Task: estimate the RPBE on r2SCAN geometries result for Pd substituting for Mo at the unstable stacking fault for 1/2[1-11] slip on (110) in Mo (Im-3m, #229) (remark: not checked against measurements).
Answer: segregation energy at the site closest to the fault plane (negative = bound) -0.855 eV

Task: estimate the HISS result for a near-interface Si dangling bond backed by three Si, HfSiO4 on Si(001) (0.6 Å into the Si from interface 1, the upper (001) face of Si against HfSiO4, total charge 0, reaction: Si• + H2O → Si-OH + H) (remark: one path at one site in one model; the released atom ends up bonded, not free; an end point may not be fully relaxed; the path dips below its start; the reactants have a lower arrangement; not checked against measurements).
Answer: formation energy of the initial state from the neutral dangling bond and gas-phase H2O -0.01 eV